Computed values

We ran PBEsol on HSE06 geometries on substitutional aluminum on the lanthanum site paired with substitutional fluorine on the oxygen site (Al$_{La}$–F$_{O}$) in A-lanthana (charge 0, spin 1/2, on the O site with 6 La at a mean 2.73 Å, about C1 symmetry, nucleus: La with 7 O at 2.41 to 2.97 Å, 3.76 Å from the atom with the most spin) (remark: the cell is far too small for this state; the isotropic part lacks core polarization) and found that its isotropic HFCC for lanthanum-139 is 26.9 MHz and its axial component T of the ¹³⁹La A-tensor (A∥ = a$_{iso}$ + 2T) is 8.99 MHz.